First-principles data

AlTiGeO4(AsO4) (P31) by HSE06 → magnetic moment 0.0 μB per atom